C11H13N2O5PZn (P21, no. 4) by r2SCAN+rVV10 → calculated smallest valence-to-conduction band separation at the same k-point 3.54 eV
Zn3Ca4F14 (P-62m, no. 189) by HSE06 → calculated smallest valence-to-conduction band separation at the same k-point 7.60 eV, calculated energy gap including spin-orbit interaction 7.51 eV
TlAgScCl6 (C2) by HSE06 → calculated smallest valence-to-conduction band separation at the same k-point 1.18 eV, calculated energy gap including spin-orbit interaction 1.10 eV
GeSi2S6 (C2/c, no. 15) by HSE06 → calculated smallest valence-to-conduction band separation at the same k-point 2.77 eV, calculated energy gap including spin-orbit interaction 2.77 eV